Computed values

formula, symmetry, functional, energy of formation [eV per atom]
Pt2Zr4N, Fd-3m, r2SCAN+rVV10, -1.33
Cu3Ni, Cmmm, DFT (r2SCAN), 0.06
InCu2BSe4, I-42m, DFT (r2SCAN), -0.35
Ni2Li5O2F5, I4/mmm, r2SCAN+U, -2.59